First-principles data

compound  space group  case  theory  remark  surface formation energy [J/m^2]
PdHg  P213  (001) surface, 7.8 Å film  r2SCAN+D3(BJ)-ATM+SOC  doubtful: it includes the strain energy of another functional's geometry  0.97
Y6AlTe2(10-10)  P-62m, No. 189  t_film = 14.2 Å  r2SCAN  -  0.68
CaYPt2(110)  P4/mmm, No. 123  t_film = 12.2 Å  HSE06  doubtful: it includes the strain energy of another functional's geometry  0.98
Co3Pt4Ni2(100)  C2/m, No. 12  t_film = 7.8 Å  r2SCAN  -  2.10